First-principles data

aqueous cleavage of the Si-Sb bond of Si(OH)3-SbH2 (a cluster model of antimony-doped silicon) by F⁻, microsolvated by 3 extra waters, 1 mol/L etchant, associative route
functional: ωB97M-V/C-PCM//B3LYP-D4
remark: this method missed its lab check; no saddle was found, so a constrained structure stands in for it
ΔG(isolated reactants → transition state 2) for cleavage of the Si–Sb bond at 25 °C: 5.4 kJ mol⁻¹

aqueous OH⁻ attack on the Si-H bond of Si(SiH3)2(OH)-H, a cluster model of silicon, in the presence of N(CH3)4⁺, associative route in 1 M pre-associated etchant with 3 extra explicit solvent waters
functional: ωB97M-V/C-PCM//B3LYP-D4
remark: this method missed its lab check; no saddle was found, so a constrained structure stands in for it
ΔG(isolated reactants → transition state 2) for cleavage of the Si–H bond at 25 °C: 24.2 kJ mol⁻¹

aqueous cleavage of the Si-O bond of Si(C(CH3)3)(OH)2-OSiH3 (a cluster model of a low-k film or a silane's monolayer) by water (helped by H3PO4), microsolvated by 3 extra waters, 1 mol/L etchant, associative route
functional: LC-ωPBE-D3(BJ)/SMD//B3LYP-D4
remark: this method missed its lab check; in ωB97M-V/SMD it lies below a neighboring minimum, so is no barrier from that side; a structure keeps a stray imaginary mode
Gibbs free energy of TS2 (Si–O bond cleavage with H transfer) relative to the separated reactants at 25 °C: 109.8 kJ mol⁻¹

the aqueous cleavage of the Si-H bond of Si(SiH3)2F-H (a cluster model of silicon) by water (helped by H3PO4), 3 further explicit waters, etchant at 1 mol/L, associative path
functional: ωB97M-V/C-PCM//B3LYP-D4
remark: this method missed its lab check; in ωB97M-V/SMD it lies below a neighboring minimum, so is no barrier from that side
relative Gibbs energy of TS2 (hydrogen transfer, 25 °C, separated reactants as zero): 59.5 kJ mol⁻¹

HF-induced splitting of SiH2(GeH3)-GeH3 (SiGe model cluster) at its Si–Ge bond under aqueous conditions, microsolvated by 6 extra waters, 1 mol/L etchant, associative route
functional: r2SCAN-D4/SMD//B3LYP-D4
remark: this method missed its lab check; no saddle was found, so a constrained structure stands in for it
ΔG(isolated reactants → transition state 2) for cleavage of the Si–Ge bond at 25 °C: 90.8 kJ mol⁻¹

the aqueous cleavage of the Si-O bond of Si(OSiH3)3-OSiH3 (a cluster model of SiO2) by two HF, 3 further explicit waters, etchant at 1 mol/L, its parts already together, associative path
functional: ωB97M-V/SMD//B3LYP-D4
remark: this method missed its lab check; in ωB97M-V/SMD it lies below a neighboring minimum, so is no barrier from that side
relative Gibbs energy of TS2 (hydrogen transfer, 25 °C, separated reactants as zero): 54.1 kJ mol⁻¹

the aqueous cleavage of the Si-Cl bond of Si(SiH3)3-Cl (a cluster model of silicon after a halogen's etch) by HF2⁻, no further explicit waters, etchant at 1 mol/L, associative path
functional: ωB97M-V/C-PCM//B3LYP-D4
remark: this method missed its lab check; no saddle was found, so a constrained structure stands in for it; with so few waters the separated reactants lie too high, so the etchant seems too reactive
ΔG(isolated reactants → transition state 2) for cleavage of the Si–Cl bond at 25 °C: -28.4 kJ mol⁻¹

the aqueous cleavage of the Ge-H bond of Ge(SiH3)3-H (a cluster model of SiGe) by OH⁻ with N(CH3)4⁺, 3 further explicit waters, etchant at 1 mol/L, its parts already together, direct path with no adduct
functional: LC-ωPBE-D3(BJ)/SMD//B3LYP-D4
remark: this method missed its lab check; in ωB97M-V/SMD it lies below a neighboring minimum, so is no barrier from that side
relative Gibbs energy of TS2 (hydrogen transfer, 25 °C, separated reactants as zero): 117.7 kJ mol⁻¹

the aqueous cleavage of the Sn-O bond of Sn(CH3)2(OH)-OSn(OH)2CH3 (a cluster model of a tin-oxo resist) by HCl, 3 further explicit waters, etchant at 1 mol/L, its parts already together, a path on which the metal first binds the new group
functional: ωB97M-V/SMD//B3LYP-D4
remark: this method missed its lab check; no saddle was found, so a constrained structure stands in for it; includes the metal's uptake of water; the metal may hold too few waters; forms with a further bridge, which can be much lower, were left out
ΔG(isolated reactants → transition state 2) for cleavage of the Sn–O bond at 25 °C: -35.1 kJ mol⁻¹

cleavage of the Si–O bond of a SiF2-O unit in the ring cluster SiF2O(SiH2O)3 (modelling SiO2) by H3PO4 in aqueous solution, microsolvated by 3 extra waters, 1 mol/L etchant, associative route
functional: LC-ωPBE-D3(BJ)/SMD//B3LYP-D4
remark: this method missed its lab check; a structure keeps a stray imaginary mode
relative Gibbs energy of TS2 (hydrogen transfer, 25 °C, separated reactants as zero): 50.3 kJ mol⁻¹

aqueous cleavage of the Si-O bond of Si(OSi(OH)3)2(OH)-OSi(OH)3 (a cluster model of SiO2) by water (helped by H3PO4), microsolvated by 3 extra waters, 1 mol/L etchant, associative route
functional: LC-ωPBE-D3(BJ)/SMD//B3LYP-D4
remark: this method missed its lab check; in ωB97M-V/SMD it lies below a neighboring minimum, so is no barrier from that side
relative Gibbs energy of TS2 (hydrogen transfer, 25 °C, separated reactants as zero): 57.2 kJ mol⁻¹

wet-etch step in which HF2⁻, with NH4⁺ present, breaks the Si-Si bond of SiF2-Si on an edge of a ten-atom silicon cluster terminated by H (cluster model of the (100) Si face), in aqueous solution, associative route in 1 M pre-associated etchant with 3 extra explicit solvent waters
functional: LC-ωPBE-D3(BJ)/SMD//B3LYP-D4
remark: this method missed its lab check; no saddle was found, so a constrained structure stands in for it
ΔG(TS2, Si–Si cleavage) vs. separated reactants at 25 °C: 75.7 kJ mol⁻¹